Calculated properties

Calculations on orthorhombic antipolar ZrO$_2$ (space group No. 61, Pbca) containing lanthanum on 6.25% of its cation sites and charge-balancing oxygen vacancies on 1.56% of its O sites (clamped to the polar phase's (001) plane at +3% biaxial strain, in its own lowest orientation, one quasi-random Zr30La2O63 cell) with HSE06 on r2SCAN+rVV10 geometries (remark: not checked against measurements) yield an energy relative to the polar orthorhombic Pca2_1 film of -1.8 meV per formula unit.
With PBEsol, we obtain for tetragonal P42/nmc HfO$_2$ with Gd substituting 12.5% of the cation sites and charge-compensating vacancies on 3.12% of the O sites (clamped to the polar phase's (111) plane at -2% biaxial strain, in its own lowest orientation, one quasi-random Hf28Gd4O62 cell) (remark: the same calculation in r2SCAN+rVV10 missed its lab check; the tetragonal cell is distorted, and is tetragonal only on average) an energy relative to the polar orthorhombic Pca2_1 film of -24.9 meV per formula unit.
With PBEsol, we obtain for HfO$_2$:Al (12.5 cat%) in the monoclinic P21/c phase with compensating V_O on 3.12% of sites (clamped to the polar phase's (111) plane at 0% biaxial strain, in its own lowest orientation, one quasi-random Hf28Al4O62 cell) (remark: not checked against measurements; a more distorted form of the stress-free polar phase is lower) an energy relative to the polar orthorhombic Pca2_1 film of -21.3 meV per formula unit.
With LDA, we obtain for orthorhombic antipolar ZrO$_2$ (space group No. 61, Pbca) containing strontium on 6.25% of its cation sites and charge-balancing oxygen vacancies on 3.12% of its O sites (clamped to the polar phase's (001) plane at 0% biaxial strain, in its own lowest orientation, one quasi-random Zr30Sr2O62 cell) (remark: not checked against measurements) an energy relative to the polar orthorhombic Pca2_1 film of -22.7 meV per formula unit.
Calculations on tetragonal P42/nmc HfO$_2$ with La substituting 6.25% of the cation sites and charge-compensating vacancies on 1.56% of the O sites (clamped to the polar phase's (111) plane at -1% biaxial strain, in its own lowest orientation, one quasi-random Hf30La2O63 cell) with HSE06 on r2SCAN+rVV10 geometries (remark: the same calculation in r2SCAN+rVV10 missed its lab check; the tetragonal cell is distorted, and is tetragonal only on average) yield an energy relative to the polar orthorhombic Pca2_1 film of 20.7 meV per formula unit.
Calculations on Hf$_{0.5}$Zr$_{0.5}$O$_2$:Sc (Pca2₁, 12.5% cation-site substitution, 3.12% of O sites vacant for charge balance) (clamped to the polar phase's (001) plane at -2% biaxial strain, in its own lowest orientation, one quasi-random Hf14Zr14Sc4O62 cell) with r2SCAN+rVV10 (remark: not checked against measurements; the polar phase is strongly distorted) yield an energy relative to the polar orthorhombic Pca2_1 film of -24.4 meV per formula unit.
With r2SCAN, we obtain for HfO$_2$:In (Pca2₁, 6.25% cation-site substitution, 1.56% of O sites vacant for charge balance) (clamped to the polar phase's (111) plane at 0% biaxial strain, in its own lowest orientation, one quasi-random Hf30In2O63 cell) (remark: not checked against measurements) an energy relative to the polar orthorhombic Pca2_1 film of 0.0 meV per formula unit.
With r2SCAN+rVV10, we obtain for orthorhombic antipolar HfO$_2$ (space group No. 61, Pbca) containing scandium on 12.5% of its cation sites and charge-balancing oxygen vacancies on 3.12% of its O sites (clamped to the polar phase's (111) plane at -2% biaxial strain, in its own lowest orientation, one quasi-random Hf28Sc4O62 cell) (remark: not checked against measurements) an energy relative to the polar orthorhombic Pca2_1 film of -16.5 meV per formula unit.
With r2SCAN+rVV10, we obtain for monoclinic (P21/c) HfO2 with Gd on 6.25% of the cation sites and compensating vacancies on 1.56% of the O sites (clamped to the polar phase's (001) plane at -1% biaxial strain, in its own lowest orientation, one quasi-random Hf30Gd2O63 cell) (remark: not checked against measurements) an energy relative to the polar orthorhombic Pca2_1 film of -15.3 meV per formula unit.
Calculations on tetragonal P42/nmc Hf$_{0.5}$Zr$_{0.5}$O$_2$ with Ba substituting 3.12% of the cation sites and charge-compensating vacancies on 1.56% of the O sites (clamped to the polar phase's (111) plane at +2% biaxial strain, in its own lowest orientation, one quasi-random Zr16Hf15BaO63 cell) with r2SCAN+rVV10 (remark: this method missed its lab check; the tetragonal cell is distorted, and is tetragonal only on average) yield an energy relative to the polar orthorhombic Pca2_1 film of 37.5 meV per formula unit.
With r2SCAN, we obtain for tetragonal P42/nmc HfO$_2$ with Y substituting 6.25% of the cation sites and charge-compensating vacancies on 1.56% of the O sites (clamped to the polar phase's (001) plane at +2% biaxial strain, in its own lowest orientation, one quasi-random Hf30Y2O63 cell) (remark: the same calculation in r2SCAN+rVV10 missed its lab check; the tetragonal cell is distorted, and is tetragonal only on average) an energy relative to the polar orthorhombic Pca2_1 film of 9.7 meV per formula unit.
With PBEsol, we obtain for orthorhombic antipolar HfO$_2$ (space group No. 61, Pbca) containing erbium on 6.25% of its cation sites and charge-balancing oxygen vacancies on 1.56% of its O sites (clamped to the polar phase's (111) plane at +2% biaxial strain, in its own lowest orientation, one quasi-random Hf30Er2O63 cell) (remark: not checked against measurements) an energy relative to the polar orthorhombic Pca2_1 film of -7.6 meV per formula unit.